First-principles data

Formula; Space group; Theory; Result
Ca4HfNb3N8; R-3m, rhombohedral; DFT-r2SCAN; "shortest Nb–N bond length 2.18 angstrom; shortest Hf–N bond length 2.21 angstrom; shortest Ca–N bond length 2.42 angstrom"
Li4MnTaO6; C2; r2SCAN+U; "shortest Mn–O bond length 1.91 angstrom; shortest Ta–O bond length 1.97 angstrom; shortest Li–O bond length 2.03 angstrom"
Ir2GeAs; Pmc21; DFT-r2SCAN; "shortest Ir–As bond length 2.43 angstrom; shortest Ir–Ge bond length 2.45 angstrom"
C8H7N3O3; Cc, monoclinic; r2SCAN+rVV10; "shortest H–N bond length 1.04 angstrom; shortest C–H bond length 1.08 angstrom; shortest O–N bond length 1.23 angstrom; shortest C–O bond length 1.24 angstrom; shortest C–N bond length 1.30 angstrom; C–C nearest-neighbor distance 1.39 angstrom"
RbBaAlF6; P-31c, trigonal; DFT-r2SCAN; "shortest Al–F bond length 1.81 angstrom; shortest Rb–F bond length 2.71 angstrom; shortest Ba–F bond length 2.73 angstrom"
Mg2Co5GaSi2; P4/mbm; DFT-r2SCAN; "shortest Co–Si bond length 2.23 angstrom; shortest Co–Ga bond length 2.47 angstrom; shortest Mg–Si bond length 2.60 angstrom"
TlCu(CO3)(OH); P63/m; r2SCAN+U+rVV10; "shortest H–O bond length 0.96 angstrom; shortest C–O bond length 1.27 angstrom; shortest Cu–O bond length 1.92 angstrom; shortest Tl–O bond length 2.56 angstrom"
Fr2NaBiBr6; Fm-3m, cubic; r2SCAN+rVV10; "shortest Bi–Br bond length 2.84 angstrom; shortest Na–Br bond length 2.85 angstrom; shortest Fr–Br bond length 4.02 angstrom"
Pd2S3; Cmcm, orthorhombic; r2SCAN+rVV10; "S–S nearest-neighbor distance 2.08 angstrom; shortest Pd–S bond length 2.33 angstrom"
C9H12N2O3; P-1, triclinic; r2SCAN+rVV10; "shortest C–H bond length 1.08 angstrom; shortest C–O bond length 1.21 angstrom; shortest C–N bond length 1.30 angstrom; C–C nearest-neighbor distance 1.38 angstrom"
YAu2ZnGa2; P-3m1, trigonal; DFT-r2SCAN; "shortest Au–Ga bond length 2.53 angstrom; shortest Au–Zn bond length 2.87 angstrom; shortest Y–Ga bond length 3.13 angstrom"
Mg2RuPt9; P4/mmm; DFT-r2SCAN; "shortest Mg–Pt bond length 2.76 angstrom; Pt–Pt nearest-neighbor distance 2.77 angstrom; shortest Ru–Pt bond length 2.77 angstrom"
half-Heusler ZrNiSn; F-43m; DFT-r2SCAN; "shortest Ni–Sn bond length 2.65 angstrom; shortest Zr–Ni bond length 2.65 angstrom"
Ba2PdPtIn4; Amm2, orthorhombic; DFT-r2SCAN; "shortest Pt–In bond length 2.79 angstrom; shortest Pd–In bond length 2.80 angstrom; shortest Ba–Pd bond length 3.23 angstrom; shortest Ba–Pt bond length 3.25 angstrom"
Ba4IrAuI2; P2/m, monoclinic; r2SCAN+rVV10; "shortest Ba–Ir bond length 3.03 angstrom; shortest Ba–Au bond length 3.23 angstrom; shortest Ba–I bond length 3.59 angstrom"
Rb2MgV3F12; C2/m; r2SCAN+U; "shortest V–F bond length 1.91 angstrom; shortest Mg–F bond length 1.97 angstrom; shortest Rb–F bond length 3.04 angstrom"